Computed values

formula  case  method  remark  energy separation of the L valley from the lowest conduction band minimum in the undoped crystal [eV]  doping shift ΔE_L − ΔE_c of the CB valley at L relative to the band edge [eV]  energy of the Γ valley above the CBM (undoped) [eV]  change in Γ-valley energy upon doping, measured from the conduction band edge [eV]
AlSb (F-43m) at a substitutional Si doping level of 5.4×10²⁰ cm⁻³ (Sb-site dopant fraction x = 3.12%)  periodically arranged neutral impurities, cell dimensions from r2SCAN+rVV10 for the undoped crystal, no spin-orbit interaction  LAK on r2SCAN geometries  not checked against measurements  0.216  -0.002  0.706  -0.009
GaP (F-43m) at a substitutional Mg doping level of 7.7×10²⁰ cm⁻³ (Ga-site dopant fraction x = 3.12%)  periodic neutral impurities, r2SCAN lattice of the undoped host, spin-orbit coupling neglected  r2SCAN  not checked against measurements  0.184  -0.006  0.486  0.021